Formula & System & Functional & Remark & BE(N 1s) relative to the Fermi edge with single-line experimental calibration [eV] \\
\hline
clean Mo(110) & N atom (bonded to 2 C and Hf) of intact adsorbed Hf(NEt2)4, coverage = 0.65/nm2 & PBEsol ΔSCF on r2SCAN+rVV10 geometries & its lab check passed, but had no case like this; the hole is probably overscreened in this small cell; a charge-transfer final state, so the main line may lie higher & 398.13 \\